Computed values

SrPbCu4O6 (C2/m) by DFT (r2SCAN) (remark: doubtful: the cell and its end members may not have kept one structure) => SrCu2O3–PbCu2O3 mixing energy (Cmmm endmembers as reference) -4.081 meV atom⁻¹